tetragonal ZnBe3O4 (I-42m), substitutional aluminum on the zinc site, site fraction 1/4 by HSE06 → calculated widest gap near the Fermi level 6.023 eV, calculated gap between filled and empty levels 0.000 eV
W2Se3Te (P2/m), sheet, 1 layer by TASK → hole mass (harmonic mean over directions) 0.416 m_e
Ta2V2CN3 (P3m1), (11-20) surface, 4.7 Å film by r2SCAN → work function 3.77 eV
double perovskite NbInSr2O6(010) surface (P21/c), 8.6 Å thick by HISS → electron affinity 2.62 eV
orthorhombic Co2MoTi3Si3 (Amm2) by PBEsol+SOC → calculated band gap 0.00 eV
tetragonal Cu2CoPt (I-4m2) by HSE06 → magnetic moment 0.65 μB/atom
monoclinic Cr2Tl4F2ICl5 (C2/m) by PBEsol+DMFT → largest lasting moment of a d shell in the paramagnet 3.904 μB, largest instantaneous moment of a d shell 3.944 μB
orthorhombic InSrP(100) surface (Pnma), 11.1 Å thick by LDA → surface energy 0.94 J/m2